Within r2SCAN, Ru-site Co (Co_Ru) in LaYRu4 (space group F-43m) (on 1 of 16 sublattice sites) (remark: doubtful) is found to have a net spin moment of the cell of 1.228 μB.
Within r2SCAN+rVV10, Ta substituting for Zr in ZrGeSSe3 (space group Cmc21) (1 in 6) is found to have a net spin moment of the cell of 1 μB and a largest spin moment on one atom of 0.481 μB.
Within PBEsol, a neutral Cl interstitial (Cl_i) in ordered CsCl0.25I0.75 (space group Cmmm) (simulation box of 32 atoms) is found to have a net spin moment of the cell of 1 μB and a largest spin moment on one atom of 0.385 μB.
Pb substituting for Li in Li4Ca2MgSi2N6 (space group C2/m) (1 in 12) was studied in r2SCAN+rVV10, where its net spin moment of the cell equals 1 μB and its largest spin moment on one atom equals 0.082 μB.
Within PBEsol, Al-site Mn (Mn_Al) (site 1 of 2) in strontium dialuminate (space group C2/c) (on 1 of 8 sublattice sites) is found to have a net spin moment of the cell of 4 μB and a largest spin moment on one atom of 3.181 μB.
Mg-site Sb (Sb_Mg) in MgVO3 (space group Cmcm) (x_Sb = 25%) was studied in PBEsol+U, where its net spin moment of the cell equals 5 μB and its largest spin moment on one atom equals 1.835 μB.
A neutral Ba vacancy (site 1 of 2) in BaO2 (space group Cmce) (24-atom cell) was studied in r2SCAN+D3(BJ)-ATM, where its net spin moment of the cell equals 2 μB and its largest spin moment on one atom equals 0.290 μB.
Within OFR2, O-site As (As_O) (3-fold site) in YSeO3F (space group P2_1/m) (x_As = 8.33%) is found to have a net spin moment of the cell of 1 μB and a largest spin moment on one atom of 0.375 μB.
A neutral Fr interstitial (Fr_i) in Fr4AuCl3 (space group Cmmm) (simulation box of 32 atoms) was studied in rVV10 (remark: doubtful), where its net spin moment of the cell equals 0.006 μB and its largest spin moment on one atom equals 0.000 μB.
Within BEEF-vdW, Cd-site Au (Au_Cd) (site 5 of 5) in Cd5ZnSe5Te (space group Pmm2) (on 1 of 10 sublattice sites) (remark: doubtful) is found to have a net spin moment of the cell of 0.406 μB and a largest spin moment on one atom of 0.097 μB.
A neutral F interstitial (F_i) in sodium hexafluorostannate (space group P4_2/mnm) (simulation box of 36 atoms) was studied in r2SCAN, where its net spin moment of the cell equals 1 μB and its largest spin moment on one atom equals 0.636 μB.
Se-site P (P_Se) in AgIn5S4Se4 (space group P-42m) (on 1 of 8 sublattice sites) was studied in r2SCAN+D3(BJ)-ATM (remark: doubtful: the k-mesh, or the interpolation on it, may be too coarse), where its net spin moment of the cell equals 0.195 μB and its largest spin moment on one atom equals 0.087 μB.
A neutral I vacancy (site 3 of 4) in MoI3 (space group Pmmn) (32-atom cell) was studied in r2SCAN+rVV10, where its net spin moment of the cell equals 1 μB and its largest spin moment on one atom equals 2.539 μB.
Within rVV10, neutral interstitial Cu (Cu_i) in MgPt3O8 (space group R-3m) (simulation box of 48 atoms) (remark: doubtful: the moment doesn't fit the electron count, so bands are partly filled on this k-mesh) is found to have a net spin moment of the cell of 0.783 μB and a largest spin moment on one atom of 0.065 μB.
P-site Sn (Sn_P) in MgMn2P2O8F2 (space group P-1) (on 1 of 4 sublattice sites) was studied in r2SCAN, where its net spin moment of the cell equals 1 μB and its largest spin moment on one atom equals 3.373 μB.
A neutral vacancy on the Zn sublattice (V_Zn) (site 3 of 3) in ordered Mg0.5Zn0.5Se (space group P3m1) (simulation box of 36 atoms) was studied in r2SCAN, where its net spin moment of the cell equals 1.989 μB and its largest spin moment on one atom equals 0.319 μB.
Al-site Ga (Ga_Al) (13-fold site) in β-Mn3Al9Si (on 1 of 18 sublattice sites) was studied in LDA (remark: doubtful: the moment doesn't fit the electron count, so bands are partly filled on this k-mesh), where its net spin moment of the cell equals 5.04 μB and its largest spin moment on one atom equals 0.928 μB.
W-site Rh (Rh_W) in huanzalaite (magnesium tungstate) (on 1 of 8 sublattice sites) was studied in AK13, where its net spin moment of the cell equals 2.999 μB and its largest spin moment on one atom equals 1.304 μB.
A neutral vacancy on the Ba sublattice (V_Ba) in Ba3AlN3 (space group P6_3/m) (simulation box of 42 atoms) was studied in r2SCAN+D4 (remark: doubtful: the moment doesn't fit the electron count, so bands are partly filled on this k-mesh), where its net spin moment of the cell equals 1.5 μB and its largest spin moment on one atom equals 0.585 μB.
Within r2SCAN+rVV10, a neutral Fe-on-Rh antisite in RhFeNi2O6 (space group R3) (40-atom cell) is found to have a net spin moment of the cell of 33 μB and a largest spin moment on one atom of 3.962 μB.
Ge substituting for In in Rb2KInF6 (space group I4/m) (1 in 4) was studied in r2SCAN+rVV10, where its net spin moment of the cell equals 1 μB and its largest spin moment on one atom equals 0.301 μB.
Ti-site Mn (Mn_Ti) in PbTi2SnO6 (space group Amm2) (on 1 of 8 sublattice sites) was studied in BLYP+U, where its net spin moment of the cell equals 3.001 μB and its largest spin moment on one atom equals 2.863 μB.
A neutral Ga-on-P antisite defect (Ga_P) in ordered GaP0.25As0.25Sb0.5 (space group Pmm2) (simulation box of 32 atoms) was studied in vdW-DF2 (remark: doubtful), where its net spin moment of the cell equals 0.287 μB and its largest spin moment on one atom equals 0.034 μB.
A neutral Ag-on-Co antisite defect (Ag_Co) in Ti4CoAg (space group P4/mmm) (simulation box of 24 atoms) was studied in PBEsol (remark: doubtful), where its net spin moment of the cell equals 0.693 μB.